amorphous Si83Zr17 oxynitride with 16% N | r2SCAN+rVV10 (remark: a learned potential made the glass) | specific heat capacity in the harmonic approximation at 500 K 0.834 kJ/(kg K) | specific heat capacity in the harmonic approximation at 600 K 0.887 kJ/(kg K)